Crystal	Space group	System	Method	Result	expt.
ClBr	P2<sub>1</sub>/c	-	HSE06+D3	frequency of the lowest Γ-point optical mode (negative values denote imaginary frequencies) 19.85 1/cm	-
PNO<sub>2</sub>F<sub>6</sub>	C2/m	1 GPa	rVV10	frequency of the lowest Γ-point optical mode (negative values denote imaginary frequencies) 42.44 1/cm	-
ordered Ge<sub>0.25</sub>Si<sub>0.75</sub>	P-4m2	-0.75% (001) biaxial strain	DFT (PBEsol)	frequency of the lowest Γ-point optical mode (negative values denote imaginary frequencies) 113.9 1/cm; phonon thermal conductivity κ<sub>ph</sub> in the plane normal to c at 300 K 75.67 W/mK	Ge0.25Si0.75 (alloy, amorphous): thermal conductivity = 0.76 W/(m K) (film, differential 3-omega)
ZrHf<sub>2</sub>SSe<sub>5</sub>	P3m1	1.5 GPa	rVV10	frequency of the lowest Γ-point optical mode (negative values denote imaginary frequencies) 22.43 1/cm	-
Al7P2Bi3Sb2	R3m	-	DFT (PBEsol)	frequency of the lowest Γ-point optical mode (negative values denote imaginary frequencies) 23.86 1/cm	-
CsLaSeTe	R3m	-	DFT (r2SCAN)	frequency of the lowest Γ-point optical mode (negative values denote imaginary frequencies) 50.84 1/cm; mean κ<sub>lat</sub> (T = 300 K) 1.624 W/mK; phonon thermal conductivity κ<sub>ph</sub> in the plane normal to c at 300 K 1.851 W/mK; κ<sub>L</sub>,c(300 K) 1.170 W/mK; Tr(κ<sub>L</sub>)/3 at 300 K with zero isotopic mass variance 1.631 W/mK	-
ScTiAl<sub>4</sub>	F-43m	-	DFT (PBEsol)	frequency of the lowest Γ-point optical mode (negative values denote imaginary frequencies) 137.2 1/cm	-
ReAlPb	P4/nmm	-	DFT (PBEsol)	frequency of the lowest Γ-point optical mode (negative values denote imaginary frequencies) 46.43 1/cm	-
Ca<sub>2</sub>MgNAs	P4/mmm	fixed Ca<sub>2</sub>MgNSb cell	DFT (LDA)	frequency of the lowest Γ-point optical mode (negative values denote imaginary frequencies) 47.01 1/cm	-
CsAuMgTe<sub>2</sub>	Cmme	-	hybrid DFT (HSE06)	frequency of the lowest Γ-point optical mode (negative values denote imaginary frequencies) 16.64 1/cm	-
AgIO3	R3m	-	DFT (PBEsol)	frequency of the lowest Γ-point optical mode (negative values denote imaginary frequencies) -68.77 1/cm; average high-frequency dielectric constant 4.938; polarization-averaged long-wavelength refractive index 2.222; birefringence (n<sub>e</sub> − n<sub>o</sub>) -0.204	-
Sr2HfTe4	Pbam	-	DFT (r2SCAN)	frequency of the lowest Γ-point optical mode (negative values denote imaginary frequencies) 13.82 1/cm	-
LaMn<sub>2</sub>O<sub>6</sub>	P-31m	-	DFT (PBEsol)	frequency of the lowest Γ-point optical mode (negative values denote imaginary frequencies) 112.2 1/cm	-
L12 TaIr<sub>3</sub>	-	2 GPa	DFT (r2SCAN)	frequency of the lowest Γ-point optical mode (negative values denote imaginary frequencies) 128.1 1/cm	-
ordered Ge<sub>0.5</sub>Si<sub>3.5</sub>C	R3m	-3% (0001) biaxial strain	PET-MAD-S 1.6 (machine-learned potential)	frequency of the lowest Γ-point optical mode (negative values denote imaginary frequencies) 80.28 1/cm	-
ordered Y<sub>2</sub>P<sub>0.5</sub>As<sub>0.5</sub>Bi	P2/m	-	PET-OMat-S (machine-learned potential)	frequency of the lowest Γ-point optical mode (negative values denote imaginary frequencies) 61.22 1/cm	-